Simulation summary

crystal & symmetry & case & theory & result \\
\hline
GaAlN2 & Pmn21 & -1.5% biaxial strain in the (100) plane & PBEsol & maximum first-shell N–neighbour separation r$_{max}$ 1.941 Å; strain component in the direction normal to (100) 1.038 % \\
HfLiTeSe & R3m & at 8 GPa & PBEsol & computed bandgap 0.00 eV \\